r2SCAN meta-GGA predicts that ZrRhAg2 in I4/mmm has a lattice parameter a of 3.841 Å, a lattice parameter c of 9.199 Å, a theoretical density of 10.03 g/cc and an average nearest-neighbour interatomic distance of 2.716 Å.

r2SCAN meta-GGA predicts that W2Rh in No. 227 (remark: without LO-TO splitting) has a maximum zone-center phonon frequency (no LO-TO splitting) of 252 cm-1.

vdW-DF3-opt2 predicts that RbNaAg2Te2 in No. 164 has a wavenumber of the lowest-lying optical phonon at the Brillouin zone centre (negative if imaginary) of 32.93 cm-1.

HSE06+D3(BJ) gives Hf2NbSe2Te4 in No. 156 ([11-20] axis strained uniaxially by +0.5%) a volume per atom of 25.1 A^3/atom.

HSE06 hybrid DFT predicts that CaZnSi in No. 194 has a calculated band gap Eg of 0.00 eV.

PET-OMat-S (machine-learned potential) predicts that CuIn2PS2 in No. 119 has a wavenumber of the lowest-lying optical phonon at the Brillouin zone centre (negative if imaginary) of 56.23 cm-1, a lattice thermal conductivity at 300 K, averaged over x, y and z of 8.086 W/(m K), an in-plane (⊥ c) lattice thermal conductivity at 300 K of 8.777 W/(m K), a κL,c(300 K) of 6.706 W/(m K) and a mean κ_lat of the monoisotopic crystal at T = 300 K of 8.111 W/(m K).

optB86b-vdW gives YSc2Rh3Ni6 in No. 12 a net magnetic moment μ of 0.18 μB/atom.

r2SCAN meta-GGA gives HgCd2S2Se in Imm2 a calculated band gap Eg of 0.63 eV.